Calculated properties

## tetragonal (P42/nmc) ZrO2 with Ba on 6.25% of the cation sites and compensating vacancies on 3.12% of the O sites, stress-free, one quasi-random Zr30Ba2O62 cell
r2SCAN+rVV10 results
remark: not checked against measurements; the tetragonal cell is distorted, and is tetragonal only on average
mean optical dielectric constant: 5.01

## tetragonal P42/nmc phase of ZrO2 with 12.5% Si on cation sites, the dopants filling neighbouring cation planes one after another, planes normal to the polar phase's b axis, fully relaxed Zr28Si4O64 supercell
r²SCAN results
remark: not checked against measurements
mean optical dielectric constant: 4.91

## polar orthorhombic (Pca21) HfO2 with Mg on 6.25% of the cation sites and compensating vacancies on 3.12% of the O sites, stress-free, one quasi-random Hf30Mg2O62 cell
r2SCAN+rVV10 results
remark: not checked against measurements
mean optical dielectric constant: 4.59

## Pca2_1 ZrO2:(La,Ge) with 6.25% La and 3.12% Ge on the cation sublattice and 1.56% charge-compensating V_O on the O sublattice, cell and ions relaxed to zero stress, single Zr29La2GeO63 SQS cell
LDA results
remark: not checked against measurements
mean optical dielectric constant: 5.41

## polar orthorhombic (Pca21) Hf0.25Zr0.75O2 with Ce on 3.12% of the cation sites, stress-free, one quasi-random Zr24Hf7CeO64 cell
r²SCAN results
remark: not checked against measurements
mean optical dielectric constant: 5.03

## P21/c HfO2, no applied stress or strain
r²SCAN results
remark: not checked against measurements
mean optical dielectric constant: 4.55

## polar orthorhombic (Pca21) HfO2 with Ce on 3.12% of the cation sites, stress-free, one quasi-random Hf31CeO64 cell
LDA results
remark: not checked against measurements
mean optical dielectric constant: 5.25

## P42/nmc tetragonal HfO2, Be on 6.25% of cation sites, compensating O vacancies on 3.12% of O sites, cell and ions relaxed to zero stress, single Hf30Be2O62 SQS cell
LDA results
remark: not checked against measurements; the tetragonal cell is distorted, and is tetragonal only on average
mean optical dielectric constant: 5.00

## Pca2_1 HfO2:(Gd,Ti) with 12.5% Gd and 6.25% Ti on the cation sublattice and 3.12% charge-compensating V_O on the O sublattice, cell and ions relaxed to zero stress, single Hf26Gd4Ti2O62 SQS cell
r²SCAN results
remark: not checked against measurements; the polar phase is strongly distorted
mean optical dielectric constant: 4.71

## silicon-doped Hf0.5Zr0.5O2 in the polar Pca2_1 phase, Si on 3.12% of cation sites, cell and ions relaxed to zero stress, single Zr16Hf15SiO64 SQS cell
LDA results
remark: not checked against measurements
mean optical dielectric constant: 5.30

## P42/nmc tetragonal Hf0.5Zr0.5O2, Ga on 12.5% of cation sites, compensating O vacancies on 3.12% of O sites, lattice-matched to the polar phase's (001) plane under +2% biaxial strain, own minimum-energy orientation, cation disorder from a single Hf14Zr14Ga4O62 SQS
r2SCAN+rVV10 results
remark: not checked against measurements; the tetragonal cell is distorted, and is tetragonal only on average
mean optical dielectric constant: 4.67

## Si:Hf0.5Zr0.5O2, tetragonal P42/nmc, 6.25% cation-site substitution with 3.12% O-site vacancies that are not charge-compensated, cell and ions relaxed to zero stress, single Hf15Zr15Si2O62 SQS cell
LDA results
remark: not checked against measurements
mean optical dielectric constant: 5.70

## P42/nmc tetragonal Hf0.5Zr0.5O2, Nd on 18.8% of cation sites, compensating O vacancies on 4.69% of O sites, cell and ions relaxed to zero stress, single Hf13Zr13Nd6O61 SQS cell
LDA results
remark: not checked against measurements; the tetragonal cell is distorted, and is tetragonal only on average; the cell is held, and may deform if free; nearer to cubic than to tetragonal
mean optical dielectric constant: 5.21

## monoclinic P21/c HfO2 with 3.12% cation-site Mn doping and 1.56% of O sites vacant for charge compensation, cell and ions relaxed to zero stress, single Hf31MnO63 SQS cell
r2SCAN+rVV10 results
remark: not checked against measurements
mean optical dielectric constant: 4.56

## tetragonal P42/nmc Hf0.5Zr0.5O2 with La and Ta substituting 6.25% and 6.25% of the cations, respectively, lattice-matched to the polar phase's (001) plane under -2% biaxial strain, own minimum-energy orientation, cation disorder from a single Hf14Zr14La2Ta2O64 SQS
LDA results
remark: not checked against measurements
mean optical dielectric constant: 5.42

## monoclinic (P21/c) ZrO2 with Si on 18.8% of the cation sites, stress-free, one quasi-random Zr26Si6O64 cell
GGA-PBEsol results
remark: not checked against measurements; the monoclinic phase is strongly distorted; a more distorted form of the stress-free monoclinic phase is lower
mean optical dielectric constant: 5.04